Computed values

r²SCAN+SOC gives a neutral As vacancy (site 1 of 5) in GaAl6P2As5 (Imm2) (28-atom cell, from the pure elements) (remark: doubtful: it includes the strain energy of another functional's geometry) a defect formation enthalpy ΔHf of 4.24 eV.
DFT-PBEsol gives V_Y× in YRuGa (#187) (36-atom cell, chemical potentials of the pure elements) a defect formation enthalpy ΔHf of 3.69 eV.
r²SCAN+D3(BJ)-ATM predicts that V_Cd× (next to 3 S and 1 Se) in Cd3Zn2SSe4 (#8) (30-atom cell, chemical potentials of the pure elements) (remark: doubtful: it includes the strain energy of another functional's geometry) has a defect formation enthalpy ΔHf of 4.23 eV.
DFT-PBEsol gives UCu2P2 (#164) (remark: doubtful) a net magnetization of 0.40 μB per atom.
mBEEF predicts that the (0001) facet of Sc4Ir3 (#166) (14.6-Å-thick slab) has a work function Φ of 2.94 eV.
DFT-r2SCAN predicts that the (001) facet of BaZnCl4 (#60) (10.2-Å-thick slab) has an electron affinity (EA) of 2.54 eV.
DFT-r2SCAN gives Li2AgAsSe4 (I-42m) a bulk modulus of 34 GPa.
DFT-PBEsol gives Cu_Cd (site 3 of 5) in MgCd5S4Te2 (#8) (on 1 of 15 sublattice sites) (remark: doubtful) a substitutional energy of 1.07 eV.